DFT-r2SCAN predicts that iridium impurity atoms dissolved in trigonal diniobium nitride (P-31m) (element-rich limits at μ_i = μ_i(pure element) or where a vacancy formation energy reaches zero, other compounds neglected) (remark: this method missed its lab check) has an equilibrium activation energy for diffusion by the Nb vacancy mechanism, relative to its most stable site (Nb-rich limit) of 5.32 eV and a N-rich equilibrium activation enthalpy of diffusion via V_Nb, with its most stable site as the zero of energy of 3.74 eV.

optB86b-vdW on r²SCAN geometries predicts that lithium impurity atoms dissolved in tetragonal Nb4N3 (I4/mmm) (element-rich limits at μ_i = μ_i(pure element) or where a vacancy formation energy reaches zero, other compounds neglected) (remark: the same calculation in r2SCAN missed its lab check) has an equilibrium activation energy for diffusion by the Nb vacancy mechanism, relative to its most stable site (Nb-rich limit) of 5.45 eV and a N-rich equilibrium activation enthalpy of diffusion via V_Nb, with its most stable site as the zero of energy of 3.44 eV.

DFT-r2SCAN gives chromium impurity atoms dissolved in hexagonal niobium mononitride (P-6m2) (element-rich limits at μ_i = μ_i(pure element) or where a vacancy formation energy reaches zero, other compounds neglected) (remark: this method missed its lab check) an equilibrium activation energy for diffusion by the Nb vacancy mechanism, relative to its most stable site (Nb-rich limit) of 5.90 eV and a N-rich equilibrium activation enthalpy of diffusion via V_Nb, with its most stable site as the zero of energy of 3.24 eV.